Computed values

Within SevenNet-0+D3(BJ) (machine-learned potential), NaLaHf$_2$O$_6$ in R3, rhombohedral (remark: without LO-TO splitting) is found to have a highest-frequency Γ mode without LO–TO splitting of 797 cm⁻¹. Within PBEsol, Pu$_2$O$_2$S (plutonium(III) oxysulfide) in P$\bar{3}$m1, trigonal (remark: without LO-TO splitting) is found to have a highest-frequency Γ mode without LO–TO splitting of 401 cm⁻¹. Within MACE-MPA-0 (machine-learned potential), TiRhCoCu in Pmmm, orthorhombic (remark: without LO-TO splitting) is found to have a highest-frequency Γ mode without LO–TO splitting of 255 cm⁻¹. Within GFN1-xTB (tight binding), Pb$_4$ZnSeTe$_4$ in I4/mmm, tetragonal (remark: without LO-TO splitting) is found to have a highest-frequency Γ mode without LO–TO splitting of 175 cm⁻¹. Within EAM (force field), Co$_3$AgCu$_4$ in Cm, monoclinic (remark: without LO-TO splitting) is found to have a highest-frequency Γ mode without LO–TO splitting of 278 cm⁻¹. Within HSE06+D3(BJ), C$_2$F$_6$Hg$_2$O$_6$S$_2$ in P$\bar{1}$, triclinic (remark: without LO-TO splitting) is found to have a highest-frequency Γ mode without LO–TO splitting of 1309 cm⁻¹. Within MACE-MPA-0 (machine-learned potential), ordered Cd$_{0.5}$Zn$_{0.5}$Pd in Fm$\bar{3}$m, cubic (remark: without LO-TO splitting) is found to have a highest-frequency Γ mode without LO–TO splitting of 163 cm⁻¹. Within r2SCAN, TiVO$_4$ in Pmc2$_1$, orthorhombic (remark: without LO-TO splitting) is found to have a highest-frequency Γ mode without LO–TO splitting of 864 cm⁻¹. CrMo2C2 in R-3m was studied in SevenNet-l3i5 (machine-learned potential) (remark: without LO-TO splitting), where its highest-frequency Γ mode without LO–TO splitting equals 609 cm⁻¹. Within MACE-MPA-0 (machine-learned potential), Ru$_3$CuAl$_2$ in P3m1, trigonal (remark: without LO-TO splitting) is found to have a highest-frequency Γ mode without LO–TO splitting of 301 cm⁻¹. Within WC, PtS in P42/mmc (+1.5% biaxial strain in the (001) plane, other dimensions held) (remark: without LO-TO splitting) is found to have a highest-frequency Γ mode without LO–TO splitting of 455 cm⁻¹. MgHg$_2$ZnTe$_4$ in P$\bar{4}$m2, tetragonal was studied in PET-MAD-S 1.6+D3(BJ) (machine-learned potential) (remark: without LO-TO splitting), where its highest-frequency Γ mode without LO–TO splitting equals 281 cm⁻¹. BaAl$_4$O$_7$ in C2/c, monoclinic was studied in MACE-MPA-0 (machine-learned potential) (remark: without LO-TO splitting), where its highest-frequency Γ mode without LO–TO splitting equals 941 cm⁻¹. Ti$_8$N in P4$_2$/mnm, tetragonal was studied in PET-OMat-S (machine-learned potential) (remark: without LO-TO splitting), where its highest-frequency Γ mode without LO–TO splitting equals 600 cm⁻¹. Within SevenNet-0+D3(BJ) (machine-learned potential), BeMg2SeTe2 in Imm2 (remark: without LO-TO splitting) is found to have a highest-frequency Γ mode without LO–TO splitting of 433 cm⁻¹. Within MACE-MPA-0 (machine-learned potential), PdIrSi$_2$ in P4mm, tetragonal (remark: without LO-TO splitting) is found to have a highest-frequency Γ mode without LO–TO splitting of 335 cm⁻¹.